Simulation summary

bare Ru(0001) versus amorphous SiO2 with 4.1 OH per nm², initial uptake of tricarbonyl(1,3-cyclohexadiene)ruthenium after the inhibitor (dimethylamino)trimethylsilane (100 Pa; a full layer wherever it stays), precursor at 10 Pa by transition-state theory on optB88-vdW//r²SCAN+rVV10 (no better than guessing on published processes) (remark: r2SCAN+rVV10 missed its lab check on sticking probabilities; first steps on ideal surfaces, not a film's selectivity; one patch of a glass that a learned potential made; the limits are for a further step that takes 1 s or no time; the slab has a lower form; this approach missed its lab check on selectivity; uptake on Ru(0001) is rough; uptake on SiO2 is rough) → lower bound on the base-10 logarithm of the uptake rate on Ru(0001) relative to SiO2 at 150 °C 19.6, lower bound on the base-10 logarithm of the uptake rate on Ru(0001) relative to SiO2 at 250 °C 15.6, orders of magnitude by which uptake on Ru(0001) is faster than on SiO2 at 150 °C, upper limit 52.5, orders of magnitude by which uptake on Ru(0001) is faster than on SiO2 at 250 °C, upper limit 42.4